DFT results

Ta2NbW3 [R-3m] | WC (remark: doubtful: it includes the strain energy of another functional's geometry) | E_f 0.1 eV atom⁻¹
NbTaTe₄ [P3m1], 2/2 SL | r2SCAN+D3(BJ)-ATM (remark: doubtful: it includes the strain energy of another functional's geometry) | E_f -0.5 eV atom⁻¹
AuLiSe [Cmcm] | WC (remark: doubtful: it includes the strain energy of another functional's geometry) | E_f -0.6 eV atom⁻¹
V₄TaZr [F4̄3m], 1/1 SL | DFT-r2SCAN | E_f 0.0 eV atom⁻¹